First-principles data

Sm(IO3)3 [P21/c]; DFT (r2SCAN); energy separation ΔE to the next valence band 0.00 eV
Ag₃K₃Sb₂ [R-3m, no. 166]; r2SCAN+rVV10; energy separation ΔE to the next valence band 0.00 eV
Ca2SnTe3 [P-3m1]; r2SCAN+rVV10; energy separation ΔE to the next valence band 0.85 eV
Cs3SrCd2F9 [P-3m1]; DFT (r2SCAN); energy separation ΔE to the next valence band 0.00 eV
Sr₄GeTe₅ [I4, no. 79]; r2SCAN+rVV10; energy separation ΔE to the next valence band 0.07 eV
TlCaLaCl6 [P-31c]; r2SCAN+rVV10; energy separation ΔE to the next valence band 0.32 eV
NaRhSi2O6 [C2/c]; DFT (r2SCAN); energy separation ΔE to the next valence band 0.00 eV
beryllium polonide [P6₃mc, no. 186]; r2SCAN+rVV10; energy separation ΔE to the next valence band 0.00 eV
potassium dihydrogen phosphate [P2₁/c, no. 14]; DFT (r2SCAN); energy separation ΔE to the next valence band 0.00 eV
NaSnClF2 [P21/m]; DFT (r2SCAN); energy separation ΔE to the next valence band 0.35 eV
Bi₂Ba₂O₂Te₃ [C2/m, no. 12]; r2SCAN+rVV10; energy separation ΔE to the next valence band 0.44 eV
C₁₅H₁₁NS [Cmc2₁, no. 36]; r2SCAN+rVV10; energy separation ΔE to the next valence band 0.36 eV
CsKPtP2 [Cmcm]; r2SCAN+rVV10; energy separation ΔE to the next valence band 0.63 eV
La₂Sr₂O₅ [Cmce, no. 64]; DFT (r2SCAN); energy separation ΔE to the next valence band 0.00 eV
C19H13BrO3S [P-1]; r2SCAN+rVV10; energy separation ΔE to the next valence band 0.00 eV
SrP₄ [P2₁/c, no. 14]; r2SCAN+rVV10; energy separation ΔE to the next valence band 0.81 eV
Cs3TbBi2Te6 [C2/m]; r2SCAN+rVV10; energy separation ΔE to the next valence band 0.01 eV
Sn₂BF₇ [Pnma, no. 62]; r2SCAN+rVV10; energy separation ΔE to the next valence band 0.00 eV
Tl5TaS4Cl2 [Amm2]; r2SCAN+rVV10; energy separation ΔE to the next valence band 0.61 eV
HoAuO3 [P21/m]; DFT (r2SCAN); energy separation ΔE to the next valence band 0.47 eV
LaCaPS [R3m, no. 160]; r2SCAN+rVV10; energy separation ΔE to the next valence band 0.00 eV
YPmK₂O₄ [P2/m, no. 10]; DFT (r2SCAN); energy separation ΔE to the next valence band 0.00 eV
CdHoCsTe₃ [Cmcm, no. 63]; r2SCAN+rVV10; energy separation ΔE to the next valence band 0.05 eV
C₇H₆N₄ [P2₁/c, no. 14]; r2SCAN+rVV10; energy separation ΔE to the next valence band 0.00 eV
RbBe₂B₃O₇ [Pmn2₁, no. 31]; DFT (r2SCAN); energy separation ΔE to the next valence band 0.00 eV
Rb2Sn2SbP [P3m1]; r2SCAN+rVV10; energy separation ΔE to the next valence band 0.00 eV
Ti₂Zn₃O₇ [Cmc2₁, no. 36]; DFT (r2SCAN); energy separation ΔE to the next valence band 0.00 eV
C₁₉H₁₆AuClN₂ [Cc, no. 9]; r2SCAN+rVV10; energy separation ΔE to the next valence band 0.09 eV
Sn₂PtNiTi₂ [Pm, no. 6]; DFT (r2SCAN); energy separation ΔE to the next valence band 0.00 eV
magnesium selenide [Pmmn, no. 59]; r2SCAN+rVV10; energy separation ΔE to the next valence band 0.00 eV
Tb₂SrO₄ [Pnma, no. 62]; DFT (r2SCAN); energy separation ΔE to the next valence band 0.00 eV
ZrNaKS₃ [C2/c, no. 15]; r2SCAN+rVV10; energy separation ΔE to the next valence band 0.01 eV